Simulation summary

In1 Ni1 Sn1 (space group R3m) | r2SCAN | mean density of states in a window of roughly ±0.2 eV centred on E_F: 0.561 states/eV per atom | average electron speed at the Fermi level: 6.525 10⁵ m/s
Sr3MnN3 (space group P63/m), +1% biaxial strain in the (0001) plane, other dimensions held | PBEsol | magnetic moment per atom: 0.2 μB/atom